formula & space group & functional & result \\
\hline
CaY₂CBi & P4/mmm & r²SCAN & average net Bader charge per Ca atom 1.32 e; average net Bader charge per Y atom 1.57 e; average net Bader charge per C atom -2.38 e; average net Bader charge per Bi atom -2.08 e \\
ordered Rh₂ZnSn₀.₅Ge₀.₅ & P4/mmm & r²SCAN & ρ × λ (worst axis) 17.4 ×10⁻¹⁶ Ω m² \\